Computed values

According to DFT (r2SCAN), an O atom (neighbours Zn at 1.94 Å (which has 4 O), Zn at 2.00 Å (5 O), Zn at 2.03 Å (5 O), In at 2.29 Å (6 O); 3.51 Å from the defect) at an O vacancy holding one H (charge -1; as H on metal; the missing O was bonded to 1 In, 1 Ga and 1 Zn; nearest metals Ga at 1.8 Å, Zn at 2.1 Å, In at 2.6 Å, Zn at 2.7 Å and Zn at 3.3 Å) in amorphous InGaZnO4 (remark: not checked against measurements; a learned potential made the glass; it may ionize in a larger cell; metals trap two of the electrons, and in HSE06 such forms are almost never as stable as charge +1; includes a lasting rearrangement of the glass; without the cell's charged background, about 0.2 eV higher per unit of positive charge; with the core hole its sign may differ) has an initial-state chemical shift of the O 1s binding energy from its mean in the defect-free film of -0.94 eV and a change in the atom's initial-state O 1s binding energy on introducing the defect of -0.77 eV.
According to hybrid DFT (HSE06), interstitial F in cristobalite-like GeSe2 [I-42d] has a nearest-neighbour F–Ge distance, charge state +1 of 1.79 Å and a nearest-neighbour F–Ge distance, charge state -1 of 1.85 Å.
At the PBE0-D3(BJ) level, the gas-phase reaction AgCl(thf) → AgCl + THF (thf: tetrahydrofuran) shows a d_reactant(Ag-O), leaving ligand of 2.173 Å, an overall Wiberg-Mayer bond order between the leaving ligand and the rest of the complex of 0.19, a relaxed force constant (1/compliance constant) of the scissile bond of 93 N/m, a Bader fragment charge of the leaving ligand before dissociation of 0.09 e and an electronic dissociation energy to unrelaxed fragments of 99 kJ/mol.
At the r2SCAN ΔSCF on r2SCAN+rVV10 geometries level, a surface Zr atom (bonded to 6 O, and to O of the adsorbate; 1.2 Å below the adsorbate-free surface's top heavy atom) beside reacted H2O (split into OH (on Zr) and H (on O)) on clean (-111)-oriented monoclinic ZrO2 surface (coverage 0.75 per nm²) (remark: its lab check passed, but had no case like this; other products may be lower; less sure for a transition metal in a compound) shows a binding energy offset of the zirconium 3d5/2 photoemission peak from the substrate's own peak of -0.16 eV, a ΔBE_initial(Zr 3d5/2) vs. substrate peak of -0.33 eV and a final-state (screening) contribution to the Zr 3d5/2 binding energy shift from the substrate line of 0.17 eV.
According to r2SCAN-D4//ωB97X-D3(BJ), gaseous IrHF⁺ (triplet, cation of: fluorohydridoiridium) (remark: the singlet is spin-contaminated, so the true gap is probably about twice this) has a triplet-to-singlet electronic energy change of 0.24 eV.
According to transition-state theory on HSE06-D3(BJ)//r2SCAN+rVV10, MoO2Cl2 adsorbed on a full inhibitor layer of (dimethylamino)trimethylsilane (bound by SiMe3(NMe2) + H* → SiC3H9* + C2H7N; 2.0 per nm²), less one molecule per cell, on beta-Si3N4 (0001) with 6.0 OH and 6.0 NH groups per nm² (1.50 nm² cell) (remark: not checked against measurements; the slab has a lower form; with estimated vibrations) has an activation energy for molecular desorption from the Arrhenius equation at 400 °C of 0.87 eV, a base-10 logarithm of the rate constant for desorption of the intact molecule in s⁻¹ at 250 °C of 8.6, a base-10 logarithm of the rate constant for desorption of the intact molecule in s⁻¹ at 400 °C of 10.5 and a base-10 logarithm of the rate constant for desorption of the intact molecule in s⁻¹ at 550 °C of 11.7.
At the DFT (r2SCAN) level, hydrogen interstitial (H_i) in amorphous In-W oxide with In:W = 14:1 (156-atom sample no. 1, Fermi level at the conduction band minimum, against ½H2) (remark: a learned potential made the glass; the activation energy is too high, to judge by measurements) shows an E_f + E_m (lowest formation energy, long-range migration barrier), q = +1 of -0.12 eV.
At the scalar-relativistic r2SCAN level, the Br + Y system (two neutral atoms in free space) (lowest electronic state found) shows a highest occupied molecular orbital energy at a separation of 0.7 Å of -3.84 eV, a highest occupied molecular orbital energy at a separation of 0.8 Å of -3.24 eV, a highest occupied molecular orbital energy at a separation of 0.9 Å of -2.66 eV, a highest occupied molecular orbital energy at a separation of 1 Å of -3.20 eV, a highest occupied molecular orbital energy at a separation of 1.1 Å of -2.65 eV and a highest occupied molecular orbital energy at a separation of 1.2 Å of -2.71 eV.
At the DFT (r2SCAN) level, H at an interstitial site in amorphous In-Ga-Zn oxide (In:Ga:Zn = 10:1:1 at. ratio) (mean over O sites bonded to 2 In + 1 Ga) (remark: a learned potential made the glass; not checked against measurements) shows a site energy relative to the O-site mean in charge state +1 of -0.05 eV.
At the r2SCAN-D4//ωB97X-D3(BJ) level, gas-phase dissociative electron capture by [ZrCl4(py)] producing Cl⁻ and neutral [ZrCl3(py)] (py: pyridine) (remark: not checked against measurements) shows a thermochemical reaction threshold ΔE(0 K) of 1.02 eV.
At the binary-encounter-Bethe (BEB) theory on Hartree-Fock orbitals with an ωB97M-V threshold level, gaseous InH2(OEt) (name: ethoxodihydridoindium) (remark: not checked against measurements) shows a σ_ion (total, electron impact, 10 eV) of 0.121 Å², a σ_ion (total, electron impact, 12 eV) of 0.630 Å², a σ_ion (total, electron impact, 15 eV) of 1.79 Å², a σ_ion (total, electron impact, 20 eV) of 4.32 Å², a σ_ion (total, electron impact, 30 eV) of 7.92 Å² and a σ_ion (total, electron impact, 50 eV) of 11.2 Å².
According to r2SCAN+rVV10//rev-vdW-DF2, MoO2(HCl)(NH) bound to the (001) face of β-Mo2N terminated by both molybdenum and nitrogen (remark: the same calculation in rev-vdW-DF2 missed its lab check; some starts fell apart, so it may be short-lived) has a ΔE_form, energy zero set by solid Mo and HCl, NH3, H2O and H2 gases of -2.98 eV.